Calculations on the SnNi2Zr (10-10) surface (space group P63/mmc, #194) (7.3 Å film) with r2SCAN yield a mean NN distance of 2.452 angstrom, an extent of the slab's atomic coordinates along the surface normal of 5.700 angstrom and a minimum distance between any two atoms of 2.291 angstrom.

Calculations on the Fe2SrP2 (101) surface (space group I4/mmm, #139) (10.7 Å film) with PBEsol yield a mean NN distance of 2.347 angstrom, an extent of the slab's atomic coordinates along the surface normal of 9.684 angstrom and a minimum distance between any two atoms of 2.143 angstrom.

With r2SCAN, we obtain for the (11-20) surface of SrNiAl2 (space group R3m) (4.2 Å film) a mean NN distance of 2.532 angstrom, an extent of the slab's atomic coordinates along the surface normal of 2.454 angstrom and a minimum distance between any two atoms of 2.369 angstrom.

With HSE06, we obtain for the TlKCl4 (001) surface (space group I41/a, #88) (3.8 Å film) a mean NN distance of 2.568 angstrom, an extent of the slab's atomic coordinates along the surface normal of 2.647 angstrom and a minimum distance between any two atoms of 2.442 angstrom.

Calculations on the SnAg6Au5 (001) surface (space group Immm, #71) (6.1 Å film) with r2SCAN yield a mean NN distance of 2.856 angstrom, an extent of the slab's atomic coordinates along the surface normal of 4.200 angstrom and a minimum distance between any two atoms of 2.818 angstrom.

With HSE06, we obtain for the Au2BaSiSe4 (001) surface (space group I222, #23) (8.2 Å film) a mean NN distance of 2.460 angstrom, an extent of the slab's atomic coordinates along the surface normal of 7.365 angstrom and a minimum distance between any two atoms of 2.285 angstrom.

Calculations on the CuPd2La2 (100) surface (space group Immm, #71) (4.5 Å film) with PBEsol yield a mean NN distance of 2.639 angstrom, an extent of the slab's atomic coordinates along the surface normal of 2.910 angstrom and a minimum distance between any two atoms of 2.486 angstrom.

With HSE06+D3, we obtain for a nanosheet of gallium monotelluride (space group R-3m, #166) (3 layers) a mean NN distance of 2.553 angstrom, an out-of-plane distance between the outermost atoms of 22.14 angstrom and an average interlayer spacing of 8.601 angstrom.